## Ti2VCN2 (P3m1), (11-20) face, 4.4 Å slab
DFT-PBEsol results
near-Fermi-level density of states (DOS, window half-width ≈ 0.2 eV): 0.547 states/eV per atom

## ordered W0.5Mo0.5C (P-3m1), (10-10) face, 5.1 Å slab
DFT-PBE results
near-Fermi-level density of states (DOS, window half-width ≈ 0.2 eV): 0.691 states/eV per atom

## InAuNiSn (P3m1), (11-20) surface, 4.1 Å film
DFT (r2SCAN) results
remark: doubtful: the k-mesh, or the interpolation on it, may be too coarse
near-Fermi-level density of states (DOS, window half-width ≈ 0.2 eV): 0.525 states/eV per atom

## Cr (Im-3m), (111) surface, 8.9 Å film
DFT (r2SCAN) results
near-Fermi-level density of states (DOS, window half-width ≈ 0.2 eV): 0.843 states/eV per atom

## WMo2 (Fmmm), (001) surface, 13.3 Å film
WC results
near-Fermi-level density of states (DOS, window half-width ≈ 0.2 eV): 0.769 states/eV per atom

## ZrMoN2 (P-6m2), (11-20) face, 5.9 Å slab
DFT-PBEsol results
near-Fermi-level density of states (DOS, window half-width ≈ 0.2 eV): 0.698 states/eV per atom

## IrNiGe2 (P21/m), (010) surface, 7.2 Å film
DFT-PBE results
near-Fermi-level density of states (DOS, window half-width ≈ 0.2 eV): 0.559 states/eV per atom

## SrCa5 (C2/m), (100) face, 13.0 Å slab
DFT-PBE results
near-Fermi-level density of states (DOS, window half-width ≈ 0.2 eV): 1.488 states/eV per atom

## TaMoSe4 (Cm), 2D slab, 2-layer
optB88-vdW results
near-Fermi-level density of states (DOS, window half-width ≈ 0.2 eV): 0.595 states/eV per atom

## vacancy-ordered double perovskite cesium hexachlorotungstate(IV) (Fm-3m), (110) face, 14.3 Å slab
DFT (r2SCAN) results
near-Fermi-level density of states (DOS, window half-width ≈ 0.2 eV): 1.540 states/eV per atom

## bcc tantalum, (111) face, 10.4 Å slab
DFT-PBEsol results
near-Fermi-level density of states (DOS, window half-width ≈ 0.2 eV): 1.088 states/eV per atom

## CGeSi6 (P3m1)
DFT-PBE results
near-Fermi-level density of states (DOS, window half-width ≈ 0.2 eV): 0.098 states/eV per atom

## NbMoS4 (Cm)
r2SCAN+rVV10 results
near-Fermi-level density of states (DOS, window half-width ≈ 0.2 eV): 0.456 states/eV per atom

## Pd2In3 (P-3m1), (10-10) face, 12.0 Å slab
DFT (LDA) results
near-Fermi-level density of states (DOS, window half-width ≈ 0.2 eV): 0.393 states/eV per atom

## MgBi, slab model of the (11-20) surface, roughly 9 Å in thickness, outermost Mg sites occupied by Cd
DFT-PBE results
near-Fermi-level density of states (DOS, window half-width ≈ 0.2 eV): 0.298 states/eV per atom

## CaF2-type cobalt disilicide, (111) face, 6.1 Å slab
DFT-PBEsol results
near-Fermi-level density of states (DOS, window half-width ≈ 0.2 eV): 0.547 states/eV per atom

## NiO (Fm-3m), (001) surface, 4.2 Å film
DFT-PBE results
remark: not the ground state; doubtful
near-Fermi-level density of states (DOS, window half-width ≈ 0.2 eV): 0.392 states/eV per atom

## zirconium monosulfide (ZrS) (P4/nmm), (001) face, 21.4 Å slab
DFT-PBEsol results
near-Fermi-level density of states (DOS, window half-width ≈ 0.2 eV): 0.567 states/eV per atom

## iron (Fe) (Fm-3m), (110) face, 4.8 Å slab
DFT-PBEsol results
remark: doubtful
near-Fermi-level density of states (DOS, window half-width ≈ 0.2 eV): 1.961 states/eV per atom

## ordered Ta0.5Nb0.5C (P4/mmm), (110) face, 4.4 Å slab
DFT-PBEsol results
near-Fermi-level density of states (DOS, window half-width ≈ 0.2 eV): 0.356 states/eV per atom

## RuCo2, (100) film, about 9 Å thick ({10-12} on the underlying hexagonal axes), with Al for the outermost Co
DFT-PBEsol results
near-Fermi-level density of states (DOS, window half-width ≈ 0.2 eV): 1.241 states/eV per atom
spin polarization near E_F: -5.42 %
maximum site-projected spin moment: 1.291 Bohr magnetons

## hcp Ag (P63/mmc), (0001) surface, 18.8 Å film
DFT (LDA) results
near-Fermi-level density of states (DOS, window half-width ≈ 0.2 eV): 0.286 states/eV per atom

## MoPt2-type VPt2 (Immm), (010) surface, 9.5 Å film
DFT-PBE results
near-Fermi-level density of states (DOS, window half-width ≈ 0.2 eV): 1.198 states/eV per atom

## TaN, (10-10) film, about 8 Å thick, with W for the outermost Ta
DFT-PBE results
near-Fermi-level density of states (DOS, window half-width ≈ 0.2 eV): 0.754 states/eV per atom